compound; space group; system; theory; remark; result
step in which adsorbed H2O and adsorbed Cl react to give adsorbed HCl and adsorbed OH on Ni(111); -; -; harmonic transition-state theory on optB88-vdW//rev-vdW-DF2; the same calculation in rev-vdW-DF2 missed its lab check on barriers; "common logarithm of the rate constant of the forward reaction in s⁻¹ per site, at 200 °C and unit coverages 0.9; common logarithm of the rate constant of the forward reaction in s⁻¹ per site, at 300 °C and unit coverages 3.0; common logarithm of the rate constant of the forward reaction in s⁻¹ per site, at 400 °C and unit coverages 4.5; lg(k_rev/s⁻¹) at 300 °C, site-normalised, unit coverages 11.9"
orthorhombic Ti3B4; Immm, no. 71; r2SCAN-optimized geometry with lattice parameters a < b < c; GGA-PBEsol; -; Fermi velocity averaged over the Fermi surface 4.41 ×10⁵ m/s
monoclinic IGZO; P2/m, no. 10; Al-F pair (AlGa–FO), Ga and Zn ordered in rows, charge +1, on the O site with 1 Ga at 1.94 Å and 3 In at 2.21 to 2.23 Å, atom: Al with 4 O at 1.77 to 1.91 Å and 1 F at 2.04 Å, part of the defect; r²SCAN; -; ground-state q_Bader(Al) 2.50 e
amorphous RhSi; -; melt-quenched; GGA-PBEsol; "not fully relaxed; a learned potential made the glass"; "density d 7.83 g/cm³; volume change from the Pnma crystal with as many atoms (uncertain by 0.5 points or more) 2.8 %"
otherwise clean Si(001)-2×1, with its top layer of Ge; -; "reaction SiH2CH3* → SiH(CH3)* + H* (decomposition of an adsorbed fragment; the group's H moves to a surface Ge atom that is three or more bonds from its site, and its Si atom bonds to a surface Ge atom that is two bonds from its site) at the two atoms of one dimer (Ge-SiH2CH3 and Ge-H), 2.36 nm² cell"; r2SCAN+rVV10; the saddle may be that of another motion; "d(H–Ge) at the TS (bond formed) 1.56 angstrom; d(Si–Ge) at the TS (bond formed) 4.11 angstrom; TS bond length of the Si–H bond that is cleaved 3.21 angstrom; minimum possible magnitude of the imaginary frequency at the saddle point 56 cm-1"
gas-phase dissociation ZrCp(NH2)⁺ → ZrCp + NH2⁺; -; -; ωB97M-V//ωB97X-D3(BJ); "not checked against measurements; a ground state's spin is unsure"; fragmentation energy at 0 K 9.92 eV
0.5 ML O(3-fold hollow)/Mo(110)-(2×1); -; "O atom (bonded to C and Hf; one of 2 alike) of intact adsorbed Hf(OMe)4, at a coverage of 0.89/nm²"; PBEsol ΔSCF on r2SCAN+rVV10 geometries; "its lab check passed, but had no case like this; the hole is probably overscreened in this small cell"; O 1s binding energy (referenced to the Fermi level, calibrated to one measured line) 531.47 eV
clean Ru(0001); -; "reaction Hf(NEtMe)4 → C12H31HfN4* + H* (by C-H scission; Hf(NEtMe)4 = tetrakis(ethylmethylamido)hafnium) at a full inhibitor layer of pyridine (bound by pyridine → pyridine*; 2.5 per nm²), less one molecule per cell,, 1.57 nm² of surface per supercell"; r2SCAN+rVV10; -; "reacting C···H separation at the transition state 1.64 angstrom; reacting H···Ru separation at the transition state 1.70 angstrom; reacting C···Ru separation at the transition state 2.48 angstrom"
amorphous In2O3 (a-In2O3); -; O atom (neighbours In at 2.09 Å (which has 6 O), In at 2.15 Å (6 O), In at 2.18 Å (6 O), In at 2.32 Å (6 O)), undefected host, quenched structure no. 2; r2SCAN ΔSCF; "not checked against measurements; a learned potential made the glass"; O 1s XPS binding energy shift vs. the mean over O atoms in the defect-free film -0.01 eV
reaction Ni(CH3N(CH3)CH2CHN(CH3)CH3)* → Ni* + CH3N(CH3)CH2CHN(CH3)CH3* on Ni-terminated δ-Ni2Si(100) (axes b < a < c); -; -; optB88-vdW//rev-vdW-DF2; this method puts whole depositions too far uphill; ΔEr (each adsorbed species calculated separately) 0.10 eV
the gas-phase dissociation AlH(NMe3) → Al(NMe3) + H; -; -; CCSD(T)//ωB97X-D3(BJ); not checked against measurements; bond dissociation energy at 0 K 3.15 eV
dissociative electron attachment to gas-phase SnFCl yielding SnCl⁻ + F; -; -; B2GP-PLYP-D3(BJ)//ωB97X-D3(BJ); not checked against measurements; thermochemical reaction threshold ΔE(0 K) 3.76 eV
a free-standing (011) film of 8 cation layers cut from polar orthorhombic (Pca21) HfO2; -; polar axis c, with 1 × (F⁻ added on the positive face and H⁺ added on the negative face) per 37 Å² cell; r2SCAN on r2SCAN+rVV10 geometries; "not checked against measurements; sensitive to the arrangement of H"; E_vac(P+ face) − E_vac(P− face) 2.56 eV
orthorhombic nickel monosilicide; Pnma, no. 62; V_Ni–S complex, S coordination: 4 Si + 1 Ni; PBEsol on rescaled r2SCAN geometries; not checked against measurements; "vacancy trapping energy of interstitial sulfur neglecting zero-point energy (positive when trapping is favorable) 2.01 eV; S–vacancy binding energy (relative to interstitial S, positive for attraction, with r2SCAN ZPE correction) 2.01 eV"
an O vacancy near the interface of amorphous HfO2 on amorphous SiO2; -; 5.5 Å into the amorphous HfO2 from interface 1, at a site bonded to 3 Hf, Fermi level at the VBM of amorphous HfO2, against O2 molecules; HSE06; "one site in one model; a lower structure may be missing; not checked against measurements"; formation energy of the +2 charge state -1.69 eV
amorphous Ta2O5 with 4.7×10¹⁴ OH/cm²; -; reaction O-H* + HfCp(OMe)3 → O-Hf(OMe)3* + CpH (HfCp(OMe)3 = (cyclopentadienyl)trimethoxohafnium), 1.27 nm² of surface per supercell; r2SCAN+rVV10; "this method missed its lab check on barriers; includes a rearrangement of the surface; one patch of a glass that a learned potential made; the slab has a lower form"; energy barrier with respect to the adsorbed state 1.12 eV
clean Cu(111); -; "reaction Ru(tmm)(CO)3 → Ru(tmm)(CO)2* + CO* (Ru(tmm)(CO)3 = tricarbonyl(trimethylenemethane)ruthenium) at a full inhibitor layer of pivalic acid (bound by tBuCOOH → C5H9O2* + ½ H2; 3.4 per nm²), less one molecule per cell,, 1.48 nm² of surface per supercell"; rev-vdW-DF2//r2SCAN+rVV10; "not checked against measurements; the inhibitors move aside, over an unknown barrier"; ΔE, separated reactants → adsorbed products -0.56 eV
a-In-Zn-O (cation ratio In:Zn = 1:1); -; "Zn atom (bonded to 4 O and 1 H; to 4 O without the defect; 1.74 Å from the defect) at an O vacancy holding one H (charge -1; as H on metal; the missing O was bonded to 1 In and 3 Zn; nearest metals Zn at 1.8 Å, Zn at 2.1 Å, In at 2.2 Å, Zn at 2.4 Å and Zn at 3.3 Å)"; r²SCAN; "such values missed their lab check; a learned potential made the glass; it may ionize in a larger cell; metals trap two of the electrons, and in HSE06 such forms are almost never as stable as charge +1"; "QCC C_Q for Zn-67 15.0 MHz; quadrupolar asymmetry 0.38"
amorphous Si3N4 with 4.3 NH2 and 4.3 NH per nm²; -; "reaction [C4H7O2]* + Ru(tmm)(CO)3 → [C4H7O2]Ru(tmm)(CO)2* + CO (Ru(tmm)(CO)3 = tricarbonyl(trimethylenemethane)ruthenium) at a full inhibitor layer of butanoic acid (bound by nPrCOOH + NH2* → C4H7O2* + NH3; 4.3 per nm²), less one molecule per cell,, 1.16 nm² cell"; r2SCAN+rVV10; "not checked against measurements; an unconfirmed saddle; its edge-sharing tetrahedra may be unusually reactive; one patch of a glass that a learned potential made; the slab has a lower form"; "energy of the transition state with respect to the separated reactants 1.58 eV; energy barrier with respect to the adsorbed state 2.18 eV"
isolated neutral Ar–Pd atom pair; -; lowest-energy state found, zero impact parameter, as a function of c.m. collision energy; scalar-relativistic r2SCAN; not checked against measurements; "minimum internuclear distance at a collision energy of 1000 eV 0.572 angstrom; minimum internuclear distance at a collision energy of 3000 eV 0.3898 angstrom"
Si dangling bond with two Ge back bonds and one Si back bond near the interface between a HfO2/SiO2 stack and Si0.75Ge0.25(001) strained to the Si lattice constant; -; 0.6 Å into the Si0.75Ge0.25 from interface 4, the lower (001) face of Si0.75Ge0.25 against SiO2, total charge 0, reaction: Si• + H2 → Si-H + H; r²SCAN; "one path at one site in one model; the released atom ends up bonded, not free; an end point may not be fully relaxed; the same calculation in HSE06 missed its lab check"; activation energy of the forward reaction 0.99 eV
clean Ru(0001) vs. SiOCH modelled as methylated a-SiO2 with 2.8 Si-CH3/nm² and 1.4 OH/nm²; -; "initial uptake of (2,4-dimethylpentadienyl)(ethylcyclopentadienyl)ruthenium after the inhibitor bis(dimethylamino)dimethylsilane (100 Pa; a layer with a one-molecule gap in each cell wherever it stays, which leaves SiOCH with none), 10 Pa precursor partial pressure"; transition-state theory on r2SCAN+rVV10 (no better than guessing on published processes); "this method missed its lab check on sticking probabilities; first steps on ideal surfaces, not a film's selectivity; one patch of a glass that a learned potential made; the slab may have a lower form; this approach missed its lab check on selectivity; uptake on Ru(0001) may be too high; uptake on SiOCH may be too low"; "log10 of the uptake rate ratio of Ru(0001) to SiOCH at 250 °C 11.0; log10 of the uptake rate ratio of Ru(0001) to SiOCH at 350 °C 9.5"
the third intermediate in the aqueous cleavage of the Si-N bond of SiF2-NH in the ring SiF2NH(SiH2NH)2 (a cluster model of silicon nitride) by acid hydrolysis with H3O⁺; -; "3 further explicit waters, etchant at 1 mol/L, associative path; at this point: adduct"; B3LYP-D4/C-PCM; -; "silicon–nitrogen separation along the bond to the leaving group 1.989 angstrom; length of the new Si-O bond 1.688 angstrom; angle of the new bond relative to the bond to the leaving group 86 °"
non-crystalline Al2SiO5; -; reaction Al-O + H2O → Al-OH + H-O of one molecule with one Al-O bond, one typical bond, r = 1.81 Å, θ(Al–O–Al) = 110°/115° to it, nearest neighbors of attacked Al: 4 O, of leaving O: 3 Al; r2SCAN+rVV10; "not checked against measurements; a learned potential made the glass; other bonds change too; the search is unsure in glasses with a metal"; pre-reactive complex energy relative to the separated reactants (free molecule and empty glass) -0.54 eV
formation of the loosely bound complex HSCHCH2SH⁻ and a free H atom by DEA to HSCH2CH2SH in the gas phase; -; parent molecule: 1,2-ethanedithiol; ωB97M-V//ωB97X-D3(BJ); not checked against measurements; thermochemical reaction threshold ΔE(0 K) 1.56 eV
ML GaS atop polar ML α-In2Se3; -; 30°-twisted 2×2-on-√3×√3 heterostructure, misfit strain in the polar layer, its tetrahedral side in contact, its dipole directed toward GaS; HSE06 on r2SCAN+rVV10 geometries; not checked against measurements; "valence band maximum relative to the vacuum above (at 0.53 of the way from Γ to K in the supercell's folded zone) -5.698 eV; VBM weight on layer 1 from the bottom 100 %; VBM weight on layer 2 from the bottom 0.00 %; conduction band edge position at the folded-zone centre, referred to the vacuum above the upper surface -4.227 eV; proportion of the conduction-band-edge state localised in layer 1 from the bottom 94 %; proportion of the conduction-band-edge state localised in layer 2 from the bottom 6 %"
aluminum nitride; -; B-H pair (B_Al–H_i), charge -1, atom: Al with 1 H at 1.83 Å, 4 N at 1.90 to 1.92 Å and 1 B at 2.47 Å, 1.8 Å from the defect; r²SCAN; -; "ground-state q_Bader(Al) 2.40 e; defect-induced change in the Bader charge on aluminum 0.00 e"
an N dangling bond (backed by two Si) near the interface of Si2N2O on Si(001); -; 4.6 Å into the amorphous Si2N2O from interface 1; HSE06; "one site in one model; one charge is only metastable; this method missed its lab check"; "defect level (0/-1) above EV of silicon -0.29 eV; thermodynamic transition level (0/-1), energy below the conduction band minimum of Si 1.42 eV; (0/-1) charge transition level above the VBM of amorphous Si2N2O 1.37 eV; trap depth below the conduction band of amorphous Si2N2O, 0/-1 transition 3.64 eV"
N vacancy near the interface of Si3N4 deposited on the polar faces of Al0.25Ga0.75N; -; N-face (000-1) Al0.25Ga0.75N/a-Si3N4 interface 2, site 1.8 Å into the Si3N4, bonded to 3 Si; HSE06; "one site in one model; this method missed its lab check"; effective correlation energy U (negative for negative-U behavior), charge state +2 0.68 eV
F_O in amorphous In-Ga-Zn-O (In:Ga:Zn = 1:4:1); -; at an O site with original bond lengths of 1.81 and 1.87 Å (Ga–O) and 1.94 Å (Zn–O); r²SCAN; "a learned potential made the glass; not checked against measurements; one site in one model"; "ΔE for filling V_O with ½F2 (q = 0 → +1, EF = E_CBM, negative if favorable) -4.22 eV; ΔE for filling V_O with ½F2 (q = +2 → +1, EF = E_CBM, negative if favorable) -4.48 eV"
gas-phase reaction Ti(vinyl)4 → Ti(vinyl)3 + vinyl; -; -; PBE0-D3(BJ); -; "length of the Ti-C bond to the dissociating ligand before dissociation 2.070 angstrom; total Wiberg-Mayer bond index to the leaving ligand 0.85; reciprocal of the compliance constant of the bond that breaks 190 N/m; QTAIM charge of the leaving ligand in the reactant -0.51 e; non-ZPE-corrected dissociation energy to fragments in their unrelaxed geometries 313 kJ mol⁻¹"
step AlCl(ad) + H(ad) → Al(ad) + HCl(ad) on the Al termination of Al3Ti(110); -; -; rev-vdW-DF2; this method puts whole depositions too far uphill; ΔEr (each adsorbed species calculated separately) 1.61 eV